First-principles data

When the point defect N_C (site 2 of 2) in hexagonal HfNb₄C₃ (P6₃/mmc) (5.56% N-doped) is calculated with r2SCAN meta-GGA, the lattice constant a is 3.152 Å, the lattice constant c is 25.53 Å, the mean distance from the doped site to its 6 nearest neighbours is 2.279 Å and the change in volume per atom is -0.040 %.

When the point defect Ta_Au (next to 10 Au and 2 Sn) in ζ′-Au₅Sn (1 in every 20 substituted) is calculated with r2SCAN meta-GGA, the lattice constant a is 5.154 Å, the lattice constant c is 14.41 Å, the mean distance from the doped site to its 12 nearest neighbours is 2.923 Å and the change in volume per atom is 0.109 %.

We ran r2SCAN meta-GGA on KReF6 (Fm-3m) and found that its lattice constant a is 9.036 Å, its density is 3.055 g/cm³, its mean distance to the nearest neighbour is 1.992 Å and its mean distance from F to its nearest neighbour is 1.904 Å.

We ran r2SCAN meta-GGA on the point defect Al_Sn in cubic Nb₆FeSn (Pm3̄) (1 in every 4 substituted) and found that its lattice constant a is 5.165 Å, its mean distance from the doped site to its 12 nearest neighbours is 2.867 Å and its change in volume per atom is -0.956 %.

When orthorhombic MgZnO₂ (Pmmn) is calculated with DFT (PBEsol), the lattice constant a is 3.008 Å, the lattice constant b is 4.241 Å, the lattice constant c is 5.987 Å, the density is 5.292 g/cm³, the mean distance to the nearest neighbour is 2.105 Å and the shortest distance between two atoms is 2.099 Å.

When trigonal V₂Mo₃Cr₄ (P3̄m1) is calculated with r2SCAN meta-GGA, the lattice constant a is 4.209 Å, the lattice constant c is 7.740 Å, the density is 8.357 g/cm³, the mean distance to the nearest neighbour is 2.536 Å and the shortest distance between two atoms is 2.518 Å.

When the point defect Sb_Se in tetragonal MgAl₂Se₄ (I4̄2m) (1 in every 20 substituted) is calculated with r2SCAN meta-GGA, the lattice constant a is 5.479 Å, the lattice constant c is 11.98 Å, the mean distance from the doped site to its 3 nearest neighbours is 2.670 Å and the change in volume per atom is 1.596 %.

When monoclinic Y₂Ru₃Ge₅ (C2/c) is calculated with r2SCAN meta-GGA, the lattice constant a is 13.68 Å, the lattice constant b is 9.823 Å and the lattice constant c is 5.753 Å.

When orthorhombic PtAu (Cmmm) is calculated with r2SCAN meta-GGA, the lattice constant a is 2.786 Å, the lattice constant b is 4.848 Å, the lattice constant c is 4.884 Å, the density is 19.74 g/cm³, the mean distance to the nearest neighbour is 2.786 Å and the shortest distance between two atoms is 2.786 Å.

When cubic Na₁₉Li₁₂Mg (Fm3̄m) is calculated with DFT (PBEsol), the lattice constant a is 15.61 Å.

We ran DFT (PBEsol) on the point defect Cl_Te (5-fold site) in triclinic Ge₂SbTe₄ (P1̄) (1 in every 20 substituted) and found that its lattice constant a is 4.057 Å, its lattice constant b is 7.103 Å, its lattice constant c is 8.208 Å, its mean distance from the doped site to its 5 nearest neighbours is 3.052 Å and its change in volume per atom is 0.442 %.

We ran r2SCAN meta-GGA on the point defect As_Ru in tetragonal Ru₂Al₃ (I4/mmm) (5.56% As-doped) and found that its lattice constant a is 3.092 Å, its lattice constant c is 14.30 Å, its mean distance from the doped site to its 14 nearest neighbours is 2.858 Å and its change in volume per atom is 1.145 %.